First-principles data

1. CuScHfSe4 (Imma), V_{Cu}, under the most favorable growth conditions for the defect: r2SCAN with HSE06 band edges formation energy in the 0 charge state with the Fermi level at the valence band maximum 0.44 eV, formation energy in the -1 charge state with the Fermi level at the valence band maximum 0.44 eV
2. MgZnSe2 (Pmn2_1), Pr_{Zn}, under the most favorable growth conditions for the defect: r2SCAN+rVV10 with HSE06 band edges formation energy in the +1 charge state with the Fermi level at the valence band maximum -0.37 eV, formation energy in the 0 charge state with the Fermi level at the valence band maximum 2.54 eV, formation energy in the -1 charge state with the Fermi level at the valence band maximum 5.55 eV
3. BiSnSbO6 (P-31c), V_{Sb}, under the most favorable growth conditions for the defect: r2SCAN with HSE06 band edges formation energy in the +3 charge state with the Fermi level at the valence band maximum 7.75 eV, formation energy in the +2 charge state with the Fermi level at the valence band maximum 7.10 eV, formation energy in the 0 charge state with the Fermi level at the valence band maximum 7.86 eV, formation energy in the -1 charge state with the Fermi level at the valence band maximum 8.81 eV, formation energy in the -2 charge state with the Fermi level at the valence band maximum 9.76 eV, formation energy in the -3 charge state with the Fermi level at the valence band maximum 10.92 eV
4. SrCuSF (P4/nmm), V_{Sr}, under the most favorable growth conditions for the defect: r2SCAN with HSE06 band edges (remark: further charges may be stable) formation energy in the -2 charge state with the Fermi level at the valence band maximum 2.94 eV